First-principles data

crystal; system; theory; remark; result
amorphous InGaZnO4 with a low mass density of 4.75 g cm⁻³; "O atom (bonded to 2 Ga and 1 Zn; 2.78 Å from the defect) at an O vacancy holding two H (charge +2; as one H on metal and a hydroxyl; the missing O was bonded to 2 In and 1 Ga; nearest metals Ga at 1.7 Å, In at 2.0 Å, In at 2.4 Å, Ga at 3.3 Å and Zn at 3.8 Å)"; LAK on r²SCAN geometries; "such values missed their lab check; a learned potential made the glass"; ¹⁷O quadrupolar coupling constant C_Q 5.06 MHz
amorphous In-Zn mixed oxide with a molar In-to-Zn ratio of 1:3; "O atom (bonded to 2 In and 2 Zn; 2.81 Å from the defect) at an O vacancy holding two H (charge +2; as one H on metal and a hydroxyl; the missing O was bonded to 2 In and 2 Zn; nearest metals Zn at 1.8 Å, Zn at 2.3 Å, In at 2.5 Å, In at 2.6 Å and Zn at 2.8 Å)"; r2SCAN; "such values missed their lab check; a learned potential made the glass; the sign means little, as η is near 1"; "¹⁷O quadrupolar coupling constant C_Q -3.43 MHz; asymmetry ηQ of the quadrupole coupling tensor 0.97"
amorphous In-Ga oxide (In:Ga = 3:1); "O atom (bonded to 2 In and 1 Ga; 3.87 Å from the defect) at interstitial H (charge -1; as H on metal; nearest metals In at 1.9 Å, In at 2.0 Å, Ga at 2.8 Å, Ga at 3.2 Å and In at 3.4 Å)"; HSE06 on r²SCAN geometries; "such values missed their lab check; a learned potential made the glass; usually not the lowest form at this charge"; ¹⁷O quadrupolar coupling constant C_Q 5.45 MHz
amorphous 10:1:1 indium-gallium-zinc oxide; "O atom (bonded to 3 In; 1.75 Å from the defect) at an O vacancy (charge +2; the missing O was bonded to 3 In; nearest metals In at 1.7 Å, In at 2.3 Å, In at 2.4 Å, In at 3.1 Å and In at 3.3 Å)"; r2SCAN; "such values missed their lab check; a learned potential made the glass; includes a lasting rearrangement of the glass"; "¹⁷O quadrupolar coupling constant C_Q 5.11 MHz; asymmetry ηQ of the quadrupole coupling tensor 0.49"